Compound & Symmetry & Functional & Result \\
\hline
Ga2BaB2O7 & Cmcm & r2SCAN+SOC & valence-band spin splitting 0.00 meV; valence-band spin-splitting strength αv 0.00 eV Å; conduction-band spin splitting Δc 0.00 meV; conduction-band spin-splitting constant α 0.00 eV Å \\
YTlO3 & R-3 & r2SCAN+SOC & valence-band spin splitting 0.00 meV; valence-band spin-splitting strength αv 0.00 eV Å; conduction-band spin splitting Δc 0.00 meV; conduction-band spin-splitting constant α 0.00 eV Å \\
Sr2Co(CO3)F5 & P21/c & r2SCAN+SOC & valence-band spin splitting 0.00 meV; valence-band spin-splitting strength αv 0.00 eV Å; conduction-band spin splitting Δc 0.00 meV; conduction-band spin-splitting constant α 0.00 eV Å \\
K2AsH & Cmcm & r2SCAN+SOC & valence-band spin splitting 0.00 meV; valence-band spin-splitting strength αv 0.00 eV Å; conduction-band spin splitting Δc 0.00 meV; conduction-band spin-splitting constant α 0.00 eV Å \\
C4H8CdF4MoN2O4 & P3_221 & r2SCAN+SOC & valence-band spin splitting 0.00 meV; conduction-band spin splitting Δc 2 meV \\
BaTiO3 & C2/c & r2SCAN+SOC & valence-band spin splitting 0.00 meV; valence-band spin-splitting strength αv 0.00 eV Å; conduction-band spin splitting Δc 0.00 meV; conduction-band spin-splitting constant α 0.00 eV Å \\
BeIrKH6 & P312 & r2SCAN+SOC & valence-band spin splitting 140 meV; valence-band spin-splitting strength αv 0.48 eV Å; conduction-band spin splitting Δc 140 meV \\
C10H12N4O5S & P1 & r2SCAN+SOC & valence-band spin splitting 0.00 meV; conduction-band spin splitting Δc 0.00 meV \\
NH4LaCl4 & I4_1/a & r2SCAN+SOC & valence-band spin splitting 0.00 meV; valence-band spin-splitting strength αv 0.00 eV Å; conduction-band spin splitting Δc 0.00 meV; conduction-band spin-splitting constant α 0.00 eV Å \\
MgHgPtO4 & Imma & r2SCAN+SOC & valence-band spin splitting 0.00 meV; valence-band spin-splitting strength αv 0.00 eV Å; conduction-band spin splitting Δc 0.00 meV; conduction-band spin-splitting constant α 0.00 eV Å \\
C17H17N3O3 & P-1 & r2SCAN+SOC & valence-band spin splitting 0.00 meV; valence-band spin-splitting strength αv 0.00 eV Å; conduction-band spin splitting Δc 0.00 meV; conduction-band spin-splitting constant α 0.00 eV Å \\
Mo4Bi2SrO16 & C2/c & r2SCAN+SOC & valence-band spin splitting 0.00 meV; valence-band spin-splitting strength αv 0.00 eV Å; conduction-band spin splitting Δc 0.00 meV; conduction-band spin-splitting constant α 0.00 eV Å \\
C17H17BrClNO3 & P-1 & r2SCAN+SOC & valence-band spin splitting 0.00 meV; valence-band spin-splitting strength αv 0.00 eV Å; conduction-band spin splitting Δc 0.00 meV; conduction-band spin-splitting constant α 0.00 eV Å \\
C12H22N6O10 & P-1 & r2SCAN+SOC & valence-band spin splitting 0.00 meV; valence-band spin-splitting strength αv 0.00 eV Å; conduction-band spin splitting Δc 0.00 meV; conduction-band spin-splitting constant α 0.00 eV Å \\
PbInO5As & C2/c & r2SCAN+SOC & valence-band spin splitting 0.00 meV; valence-band spin-splitting strength αv 0.00 eV Å; conduction-band spin splitting Δc 0.00 meV; conduction-band spin-splitting constant α 0.00 eV Å \\
Rb2ThI2Cl4 & I4/mmm & r2SCAN+SOC & valence-band spin splitting 0.00 meV; valence-band spin-splitting strength αv 0.00 eV Å; conduction-band spin splitting Δc 0.00 meV; conduction-band spin-splitting constant α 0.00 eV Å \\
TlSrIO6 & P-31c & r2SCAN+SOC & valence-band spin splitting 0.00 meV; valence-band spin-splitting strength αv 0.00 eV Å; conduction-band spin splitting Δc 0.00 meV; conduction-band spin-splitting constant α 0.00 eV Å \\
AcPb2NaS4 & I4/mmm & r2SCAN+SOC & valence-band spin splitting 0.00 meV; valence-band spin-splitting strength αv 0.00 eV Å; conduction-band spin splitting Δc 0.00 meV; conduction-band spin-splitting constant α 0.00 eV Å \\
LaRbSiS4 & Pnma & r2SCAN+SOC & valence-band spin splitting 0.00 meV; valence-band spin-splitting strength αv 0.00 eV Å; conduction-band spin splitting Δc 0.00 meV; conduction-band spin-splitting constant α 0.00 eV Å \\
C20H18O & P-1 & r2SCAN+SOC & valence-band spin splitting 0.00 meV; valence-band spin-splitting strength αv 0.00 eV Å; conduction-band spin splitting Δc 0.00 meV; conduction-band spin-splitting constant α 0.00 eV Å \\
CuFrCl6 & P-1 & r2SCAN+SOC & valence-band spin splitting 0.00 meV; valence-band spin-splitting strength αv 0.00 eV Å; conduction-band spin splitting Δc 0.00 meV; conduction-band spin-splitting constant α 0.00 eV Å \\
GaInCaF6 & P312 & r2SCAN+SOC & valence-band spin splitting 1 meV; conduction-band spin splitting Δc 0.00 meV \\
C6H10INO2 & P-1 & r2SCAN+SOC & valence-band spin splitting 0.00 meV; valence-band spin-splitting strength αv 0.00 eV Å; conduction-band spin splitting Δc 0.00 meV; conduction-band spin-splitting constant α 0.00 eV Å \\
BiInRh2Nb2 & I-42d & r2SCAN+SOC & valence-band spin splitting 0.00 meV; valence-band spin-splitting strength αv 0.07 eV Å; conduction-band spin splitting Δc 0.00 meV \\
InAsSe3 & C2/m & r2SCAN+SOC & valence-band spin splitting 0.00 meV; valence-band spin-splitting strength αv 0.00 eV Å; conduction-band spin splitting Δc 0.00 meV; conduction-band spin-splitting constant α 0.00 eV Å \\
BiSr2LiS4 & Imma & r2SCAN+SOC & valence-band spin splitting 0.00 meV; valence-band spin-splitting strength αv 0.00 eV Å; conduction-band spin splitting Δc 0.00 meV; conduction-band spin-splitting constant α 0.00 eV Å \\
MgNa2SiO4 & Pc & r2SCAN+SOC & valence-band spin splitting 0.00 meV; conduction-band spin splitting Δc 0.00 meV \\
BaTe2O6 & Cmcm & r2SCAN+SOC & valence-band spin splitting 0.00 meV; valence-band spin-splitting strength αv 0.00 eV Å; conduction-band spin splitting Δc 0.00 meV; conduction-band spin-splitting constant α 0.00 eV Å \\
HgCuKS2 & P2/c & r2SCAN+SOC & valence-band spin splitting 0.00 meV; valence-band spin-splitting strength αv 0.00 eV Å; conduction-band spin splitting Δc 0.00 meV; conduction-band spin-splitting constant α 0.00 eV Å \\
H2SO4 & P2_1/c & r2SCAN+SOC & valence-band spin splitting 0.00 meV; valence-band spin-splitting strength αv 0.00 eV Å; conduction-band spin splitting Δc 0.00 meV; conduction-band spin-splitting constant α 0.00 eV Å \\
RhY2SbO7 & Imma & r2SCAN+SOC & valence-band spin splitting 0.00 meV; valence-band spin-splitting strength αv 0.00 eV Å; conduction-band spin splitting Δc 0.00 meV; conduction-band spin-splitting constant α 0.00 eV Å \\
TlRbCsCl3 & P2_1/m & r2SCAN+SOC & valence-band spin splitting 0.00 meV; valence-band spin-splitting strength αv 0.00 eV Å; conduction-band spin splitting Δc 0.00 meV; conduction-band spin-splitting constant α 0.00 eV Å \\